First-principles data

clean tungsten (110) surface, reaction AlEt3 → C6H14Al* + H* (by C-H scission; AlEt3 = triethylaluminium), 1.13 nm² periodic slab model
functional: optB88-vdW//r2SCAN+rVV10
remark: r2SCAN+rVV10 missed its lab check on barriers; a lower path may exist; a lower, reacted state exists
Ea from the adsorbed state: 0.39 eV